Calculated properties

Within rev-vdW-DF2, the band of the antisymmetric C-H stretch of CH3 bonded to Si (4 modes per cell) at the reacting site before the step O-H* + O-SiMe2(NMe2)* → (O)2SiMe2* + HNMe2 (earlier: SiMe2(NMe2)2 binds at O-H and loses NMe2 as HNMe2) on hydroxylated α-Al$_{2}$O$_{3}$(0001) slab bearing 15.3 bridging OH per square nanometer of surface (computational cell 1.4 nm² in area) (remark: not checked against measurements) is found to have an infrared intensity (per cell, field normal to the surface) of 5.2 km/mol.